| crystal | symmetry | case | method | remark | result | lab value |
|---|---|---|---|---|---|---|
| RuCo4Si10 | C2/m | -0.75% uniaxial strain along [010] | DFT (PBE) | - | volume per atom 13.2 Å³ per atom | - |
| Al2Ga3InN6 | No. 115 | -2.25% (110) biaxial strain, out-of-plane dimension fixed | HSE06@PBE | - | theoretical E_gap 2.73 eV | - |
| SnGeSSe3 | No. 156 | uniaxial strain ∥ [1-100]: +2% | r²SCAN+D3(BJ) | - | strain energy E_s 3.191 meV/atom; σ_uniaxial (tensile > 0) 2.163 GPa | - |
| Al3In5N8 | No. 156 | -0.8% (0001) biaxial strain | DFT (PBE) | - | electron effective mass m* 0.08 m_0 | - |
| hafnium carbide (HfC) | No. 225 | with the lattice vectors of TiC | MACE-MPA-0 (machine-learned potential) | - | incompressibility 543 GPa | unstrained HfC (B1 NaCl, Fm-3m): bulk modulus 242 GPa (298 K) |
| GaIn2P3 | No. 119 | - | DFT (PBEsol) | - | arithmetic mean of the Voigt and Reuss shear moduli 37.03 GPa; isotropic Young's modulus in the Voigt–Reuss–Hill (VRH) scheme 94.74 GPa; elastic constant C11 128.2 GPa; elastic constant C12 30.32 GPa; elastic constant C13 55.24 GPa | - |
| WVC | No. 31 | uniaxial strain ∥ [100]: +0.8% | DFT (PBE) | - | density of states within about 0.2 eV of the Fermi energy 0.536 states/eV per atom; strain energy E_s 0.784 meV/atom; σ_uniaxial (tensile > 0) 2.995 GPa | - |
| Ni3Co3Fe2 | No. 47 | +1.5% (001) biaxial strain | DFT (PBE) | - | total magnetic moment per atom 1.53 μB/atom | - |
| AlGaTi2 | No. 123 | +2.25% (001) biaxial strain, out-of-plane dimension fixed | DFT-LDA | - | density of states within about 0.2 eV of the Fermi energy 0.792 states/eV per atom; strain energy E_s 13.75 meV/atom; mean biaxial stress (tension positive) 6.111 GPa | - |
| Al7GaAs4Sb4 | No. 8 | +3% (100) biaxial strain, out-of-plane dimension fixed | DFT (PBEsol) | doubtful: the gap is so narrow that the bands may be inverted | directional harmonic mean hole mass ⟨1/m_h*⟩⁻¹ 0.137 m_0 | - |
| wurtzite InAs | P63mc | - | DFT (PBEsol) | - | average distance from each atom to its closest neighbor 2.630 Å; length of lattice vector a 4.289 Å; cell parameter along the c axis 7.048 Å; mean bond length between the In site and its 4 nearest neighbours 2.632 Å | a = 4.274 Å (wurtzite) |
| V4LuBa3O12 | No. 166 | - | PBE+U | - | formation energy from the elements -2.91 eV per atom | - |
| Ru2GeSi | No. 31 | - | DFT (PBEsol) | - | length of lattice vector a 2.974 Å; unit-cell edge length b 5.861 Å; cell parameter along the c axis 6.370 Å; mass density 9.058 g/cc; average distance from each atom to its closest neighbor 2.455 Å; smallest first-neighbour distance of ruthenium 2.436 Å | - |
| Al2Ga3As4Sb | No. 160 | - | DFT-LDA | - | volume per atom 23.4 Å³ per atom | - |
| TiPtS4 | P2/m | - | SevenNet-l3i5+D3(BJ) (machine-learned potential) | - | volume per atom 18.2 Å³ per atom | - |
| Pt4GeSi3 | No. 31 | +1.2% (010) biaxial strain | DFT (PBEsol) | - | theoretical E_gap 0.00 eV | - |
| PbMg3S4 | R3m | - | DFT (PBEsol) | - | length of lattice vector a 4.045 Å; cell parameter along the c axis 42.35 Å; mass density 3.389 g/cc; average distance from each atom to its closest neighbor 2.491 Å; smallest first-neighbour distance of magnesium 2.445 Å; longest Mg–neighbour distance in the first coordination sphere 2.480 Å | - |
| ZnMgGe2O6 | No. 146 | under uniaxial strain of +2.4% in the [11-20] direction, other dimensions fixed | mBJ | - | directional harmonic mean hole mass ⟨1/m_h*⟩⁻¹ 2.362 m_0 | - |
| ZnMgSSe | No. 156 | - | HSE06+D3(BJ) | - | theoretical minimum direct energy gap 2.949 eV | - |
| TiSnPb2O6 | No. 123 | - | HSE06 hybrid DFT | - | theoretical E_gap 3.05 eV | - |
| PbBaH6 | No. 166 | at 12 gigapascals | DFT (PBE) | doubtful | density of states within about 0.2 eV of the Fermi energy 0.011 states/eV per atom | - |
| GaIn3 | No. 65 | - | PET-OMat-S (machine-learned potential) | without LO-TO splitting | highest optical phonon frequency at Γ 126 cm⁻¹ | - |
| Ru2Cu3NaS6 | No. 12 | shear strain of +3.38% between the [100] and [010] directions | DFT (PBEsol) | - | density of states within about 0.4 eV of the Fermi energy 0.523 states/eV per atom | - |
| Mo2WTaS8 | No. 25 | uniaxial strain ∥ [100]: +2.4% | PBE+D3(BJ) | - | volume per atom 17.9 Å³ per atom | - |